DFT results

Crystal; Space group; Method; Shear modulus [GPa]; Young's modulus [GPa]
Mg2MoO4; P4_122; r2SCAN+U; 66; 172
CaBeI4; P2_1/c; r2SCAN+rVV10; 8; 20
Fe8Co16Sn7B; Fm-3m; r2SCAN; 86; 224
TiTa2Fe2CoAs3; Imm2; r2SCAN; 106; 269
HfTa2O7; C2/c; r2SCAN; 81; 207
FeAl6Ge4S12; I-43m; r2SCAN+rVV10; 26; 69
GdAg24AlRh6F48; P1; r2SCAN; 9; 24
Fe2Co4SiAs; P4/mmm; r2SCAN; 95; 245